DFT results

Compound, Case, Functional, Remark, Result
hcp Ru(0001) / 4 atomic planes of hcp Ti(0001) / CsCl-type RuAl(110) junction, "layers named in order from the bottom, domain matching 12:10:6 in surface cells, strain within 3.7%, close-packed rows offset in azimuth by 27° then 21° relative to the preceding layer", r2SCAN meta-GGA, this method missed its lab check; an idealized interface, work of adhesion (between the lower Ru and the Ti) 5.08 J/m²; W_ad of the Ti/upper RuAl interface 4.51 J m-2
via-interface model of hcp Ru(0001) below and above 7 atomic planes of N-terminated rock-salt TaN(111), "layers named in order from the bottom, domain matching 4:3:4 in surface cells, strain within 0.3%, close-packed rows offset in azimuth by 30° then 30° relative to the preceding layer", r2SCAN meta-GGA, this method missed its lab check; an idealized interface; a layer is distorted or partly rebuilt; counted to the lower form of the bare face, work of adhesion of the interface between the lower Ru and the TaN layer 1.68 J m-2; W_ad between the TaN and the upper Ru 1.68 J m-2
the N-terminated rock-salt TaN(111) / fcc Rh(111) junction, "listed from the bottom up, matched at 3:4 surface cells, strained by up to 0.1%, each crystal's close-packed rows turned from the last one's by 30°", r2SCAN meta-GGA, this method missed its lab check; an idealized interface; a layer is distorted or partly rebuilt; counted to the lower form of the bare face; it has moments that may be an artifact, W_adh for TaN (bottom)/Rh (top) 2.90 J m-2
CsCl-type IrAl(110) / 4 atomic planes of rock-salt TiN(001) / CsCl-type IrAl(110) junction, "layers named in order from the bottom, domain matching 7:10:7 in surface cells, strain within 0.6%, close-packed rows offset in azimuth by 9° then 9° relative to the preceding layer", RPBE, the same calculation in r2SCAN missed its lab check; an idealized interface, work of adhesion between the TiN and the upper IrAl 0.94 J m-2
Si-terminated fluorite CoSi2(111) / 4 atomic planes of hcp Ti(0001) / Si-terminated fluorite CoSi2(111) junction, "films in order from the bottom, supercell of 7/12/7 surface cells, strained ≤ 1.5% to match, close-packed rows of each film at 11° then 11° to those of the film below, no misorientation between the two leads", DFT (PBEsol), the same calculation in r2SCAN missed its lab check; an idealized interface; a layer is distorted or partly rebuilt, work of adhesion (between the lower CoSi2 and the Ti) 4.13 J/m²; W_ad of the Ti/upper CoSi2 interface 4.25 J m-2
N-terminated rock-salt TaN(111)/fcc Ir(111) interface, "layers listed bottom to top, 3:4 commensurate supercell, up to 0.5% strain, close-packed directions misaligned by 30° between successive crystals", r2SCAN meta-GGA, this method missed its lab check; an idealized interface; a layer is distorted or partly rebuilt; counted to the lower form of the bare face, W_adh for TaN (bottom)/Ir (top) 3.54 J m-2
the bcc Mo(110) / 15 atomic planes of O-terminated monoclinic MoO2(010) / bcc Mo(110) junction, "listed from the bottom up, matched at 12:3:12 surface cells, strained by up to 2.8%, each crystal's close-packed rows turned from the last one's by 12° then 12°", r2SCAN meta-GGA, this method missed its lab check; an idealized interface; a layer is distorted or partly rebuilt, work of adhesion of the interface between the lower Mo and the MoO2 layer 2.56 J m-2
L12 Al3Sc(111) / one sheet of h-BN / L12 Al3Sc(111) junction, "listed from the bottom up, matched at 3:16:3 surface cells, each crystal's close-packed rows turned from the last one's by 30° then 30°, the two leads aligned, taking the sheet's zigzag rows", rev-vdW-DF2, the same calculation in r2SCAN missed its lab check; an idealized interface, work of adhesion (between the h-BN and the upper Al3Sc) 0.34 J/m²